formula	case	theory	remark	result
heavily silicon-doped β-Ga₂O₃ (C2/m) with dopants occupying 4.17% of the gallium sites (1.6×10²¹ atoms/cm³)	uncharged dopants in a regular array, each next to 4 oxygen atoms, r2SCAN lattice as before doping, mirror-only site symmetry, SOC ignored	r2SCAN	not checked against measurements	shift of the valence band edge on doping (aligned at the host's cores) -0.045 eV; spectral weight kept by the valence band edge 94 %; share of the valence band edge on Si 0.1 %; shift of the conduction band edge on doping (aligned at the host's cores) -0.063 eV; spectral weight kept by the conduction band edge 99 %; share of the conduction band edge on Si 1.1 %
rhombohedral InGaZnO₄ (R3m) with Ti substituting for 25% of the Ga (3.1×10²¹ dopants per cm³)	layered Ga/Zn ordering, periodically repeated neutral impurities, r2SCAN lattice of the pure host crystal, spin-orbit coupling not included	r2SCAN	not checked against measurements; dopant states pin the Fermi level, so the carrier count is an estimate	shift of the valence band edge on doping (aligned at the host's cores) -0.130 eV; spectral weight kept by the valence band edge 97 %; share of the valence band edge on Ti 1.0 %; spin splitting of the valence band edge (minority minus majority) 0.005 eV; shift of the conduction band edge on doping (aligned at the host's cores) 0.180 eV; spectral weight kept by the conduction band edge 94 %
Si-doped SnO₂ (P42/mnm, 4.17% of Sn sites substituted, 1.1×10²¹ cm⁻³)	periodically repeated neutral dopants, lattice constants fixed at the undoped r2SCAN values, no SOC	LAK on r2SCAN geometries	not checked against measurements	shift of the valence band edge on doping (aligned at the host's cores) 0.162 eV; spectral weight kept by the valence band edge 84 %; share of the valence band edge on Si 0.0 %; shift of the conduction band edge on doping (aligned at the host's cores) -0.057 eV; spectral weight kept by the conduction band edge 99 %; share of the conduction band edge on Si 1.4 %
Ge (Fd-3m) with In on 1.85% of the Ge sites (8.1×10²⁰ cm⁻³)	periodic array of neutral dopants, at the undoped r2SCAN lattice, no spin-orbit coupling, conduction band edge taken at L	HSE06 on r2SCAN geometries	not checked against measurements	shift of the valence band edge on doping (aligned at the host's cores) 0.208 eV; spectral weight kept by the valence band edge 89 %; share of the valence band edge on In 5.4 %; shift of the conduction band edge on doping (aligned at the host's cores) 0.071 eV; spectral weight kept by the conduction band edge 96 %; share of the conduction band edge on In 0.8 %